Simulation summary

VFe2Pt2, (001)-oriented slab, ~8 Å slab cut parallel to the {110} planes of the tetragonal parent structure by vdW-DF-C09 (remark: doubtful) → magnetic moment 0.86 Bohr magnetons per atom
Ba2Sr2Zn (space group I4/mmm, tetragonal), Ca substitutional on Ba, with 10% calcium by r2SCAN → average DOS within approximately ±0.4 eV of the Fermi level 1.084 states/eV per atom
Ag2PdSn (11-20) (space group P-6m2, hexagonal), 9.0 Å thick layer by HLE17 → average DOS within approximately ±0.2 eV of the Fermi level 0.393 states/eV per atom
Cs2PdI2Cl4 (100) (space group I4/mmm, tetragonal), 16.1 Å thick layer by HSE06 → electron affinity (EA) 5.09 eV
Sc3AgIn2 (space group P-3m1, trigonal), Au substitutional on Ag, on 1 of 6 sublattice sites by PBEsol → average DOS within approximately ±0.4 eV of the Fermi level 0.833 states/eV per atom
Ba2Ga3Sn5 (space group C222) by optB88-vdW → average DOS within approximately ±0.4 eV of the Fermi level 0.429 states/eV per atom
InAl2N3 (space group Imm2, orthorhombic) by HSE06 → lattice parameter along the a axis 3.210 angstrom, lattice constant b 9.697 angstrom, c lattice constant 4.567 angstrom, density 4.925 g cm⁻³, mean nearest-neighbor separation 1.925 angstrom, shortest interatomic distance d_min 1.880 angstrom
LiAgMoO4 (space group I-4, tetragonal) by r2SCAN+rVV10 (remark: doubtful) → reciprocal of the direction-averaged inverse hole effective mass 3.401 m_0
In4Sb2Te9 (space group C2/m) by rev-vdW-DF2 → average DOS within approximately ±0.4 eV of the Fermi level 0.368 states/eV per atom, mixing energy relative to Sb2Te3 and In2Te3 in the P-3m1 structure -15.49 meV atom⁻¹
disilicon carbide (Si2C) (space group I41/amd, tetragonal), (110) face, 6.9 Å thick layer by BLYP → E_vac − E_F 4.68 eV
famatinite-type Cu3AsSe4 by HSEsol (remark: doubtful: the average over energy may be far from the value at the Fermi level itself, and can even change the other way) → average DOS within approximately ±0.4 eV of the Fermi level 0.045 states/eV per atom
Cd3InAlO6 (space group R3m, rhombohedral), neutral missing Cd atom (site 3 of 3), 33 atoms per supercell, pure elements as reference by LDA (remark: doubtful: it includes the strain energy of another functional's geometry) → energy of formation 5.46 eV
TiSnS2Se2 (space group Imm2, orthorhombic) by PET-OMat-S (machine-learned potential) → formation energy per atom -0.73 eV/atom
Pd2Au2Bi (space group P4/mbm, tetragonal) by HSE06 (remark: doubtful: it includes the strain energy of another functional's geometry) → formation energy per atom -0.16 eV/atom
lithium chloride (LiCl), (110)-oriented slab, ≈12-Å-thick layer by N12-SX → calculated direct band gap 5.214 eV
Zr2Ti3Ni2 (space group C2/m), Au substituting for Ni, 1 in 8 by r2SCAN → average DOS within approximately ±0.4 eV of the Fermi level 1.039 states/eV per atom
La2Pd5Pt7Sb2 (space group Fmm2, orthorhombic) by MS1 (remark: doubtful: it includes the strain energy of another functional's geometry) → formation energy per atom -0.53 eV/atom
ordered Cd0.2Zn0.8Se0.4Te0.6 (11-20) (space group R3m, rhombohedral), 8.4 Å thick layer by TM (remark: doubtful: it includes the strain energy of another functional's geometry) → γ_surf 0.28 J m-2
Ir3Si (space group I4/mcm), Li substituting for Si, 1 in 8 by r2SCAN → average DOS within approximately ±0.4 eV of the Fermi level 0.639 states/eV per atom
LaIrGe2 (space group Cmcm, orthorhombic) by r2SCAN+SOC (remark: doubtful: it includes the strain energy of another functional's geometry) → formation energy per atom -0.89 eV/atom
ordered In0.4Al0.6P0.4Sb0.6 (space group Cm, monoclinic), neutral interstitial O, cell size N_atoms = 30 by HSE12 → calculated largest eigenvalue gap in the neighborhood of the Fermi level 0.752 eV, calculated ε(lowest unoccupied) − ε(highest occupied) 0.752 eV
Sr2CuPAs (space group Cmc21, orthorhombic) by PBEsol → formation energy per atom -0.82 eV/atom
Zr3NbTe8 (space group R-3m) by r2SCAN → average DOS within approximately ±0.4 eV of the Fermi level 0.416 states/eV per atom
ordered In0.5Ga0.5As (space group Pmc21, orthorhombic), neutral missing Ga atom, 32 atoms per supercell, pure elements as reference by HSE06 (remark: doubtful: it includes the strain energy of another functional's geometry) → energy of formation 4.19 eV